A sheet of In2SeS (R3m) (1 layer) was studied in HSE06@PBE, where its calculated band gap equals 2.45 eV. Within WC, a (11$\bar{2}$0)-oriented PtTe surface (R$\bar{3}$m, #166) (4.0 Å film) is found to have a work function of 4.63 eV. $\mathrm{Cd_{Al}}$ (site 1 of 4) in RhCo$_{3}$Ni$_{4}$Al$_{8}$ (P4/mmm, #123) (6.25% Cd) was studied in LDA, where its density of states within about 0.4 eV of the Fermi level equals 0.496 states/eV per atom. beta-BaFe$_{2}$S$_{4}$ was studied in GGA-PBE, where its calculated widest gap near the Fermi level equals 0.457 eV and its calculated gap between filled and empty levels equals 0.457 eV. a (010)-oriented PdSe$_{2}$ surface (Pa$\bar{3}$, #205) (6.3 Å film) was studied in GGA-PBEsol, where its density of states within about 0.2 eV of the Fermi level equals 0.264 states/eV per atom. Within GGA-PBEsol, the (110) surface of TaP (I41md) (4.7 Å film) is found to have a mean distance to the nearest neighbour of 2.481 Å, a distance between the film's outermost nuclei of 3.822 Å and a shortest distance between two atoms of 2.448 Å. BaSrTi$_{2}$O$_{6}$ (R3m, #160) was studied in rigid-ion Morse (force field) (remark: doubtful: the cell and its end members may not have kept one structure), where its energy of mixing from BaTiO3 and SrTiO3 in the R3m structure equals 5.880 meV/atom. Within HSE06+D4, $\mathrm{V_{Mg}}^{0}$ (site 2 of 2) in ordered Mg$_{0.6}$Zn$_{0.4}$O (R$\bar{3}$m, #166) (40-atom cell) is found to have a calculated widest gap near the Fermi level of 3.474 eV, a calculated gap between filled and empty levels of 0.000 eV, a net spin moment of the cell of 2 μB and a largest spin moment on one atom of 0.322 μB. Within optB88-vdW, Nb2AsP (Imm2) is found to have a density of states within about 0.4 eV of the Fermi level of 0.305 states/eV per atom. Co$_{2}$PtAl (Pmmm, #47) was studied in GGA-PBEsol, where its lowest optical phonon at the zone centre (negative if imaginary) equals 142.8 cm⁻¹. Within GGA-PBE, a (001)-oriented rutile TiO$_{2}$ surface (P4$_{2}$/mnm, #136) (4.5 Å film) is found to have a mean distance to the nearest neighbour of 1.880 Å, a distance between the film's outermost nuclei of 2.884 Å and a shortest distance between two atoms of 1.862 Å. $\mathrm{V_{Sn}}^{0}$ in a sheet of Sn$_{2}$ZrPtS$_{4}$Se$_{4}$ (36-atom cell) was studied in r²SCAN, where its electron affinity equals 5.28 eV.